one-shot HSE06 on r2SCAN+rVV10 orbitals and geometries run on free-standing (111) slab of polar orthorhombic (Pca21) HfO2 with 3 cation layers, P_s along c, 1 × (OH⁻ on the + face, H⁺ on the − face) adsorbed per cell of area 45 Å² (remark: not checked against measurements; sensitive to the arrangement of H) finished: change in ionisation energy from the bare film (from the bulk band edge, mean of both faces) = -0.58 eV
one-shot HSE06 on r2SCAN+rVV10 orbitals and geometries run on free-standing (101) slab of polar orthorhombic (Pca21) ZrO2 with 8 cation layers, polar axis ∥ c, biaxial strain ε = +1.5%, 1 × (OH⁻ on the +P face, H⁺ on the −P face) added per 38 Å² surface cell (remark: not checked against measurements; sensitive to the arrangement of H) finished: change in ionisation energy from the bare film (from the bulk band edge, mean of both faces) = 0.20 eV
one-shot HSE06 on r2SCAN+rVV10 orbitals and geometries run on a free-standing (011) film of 4 cation layers cut from polar orthorhombic (Pca21) Hf0.5Zr0.5O2, polar axis c, Hf and Zr in alternate planes, with 3 H2O taken up on each face and 1 × (H⁺ taken off on the positive face and H⁺ added on the negative face) per 37 Å² cell (remark: not checked against measurements; sensitive to the arrangement of H) finished: change in ionisation energy from the bare film (from the bulk band edge, mean of both faces) = -0.06 eV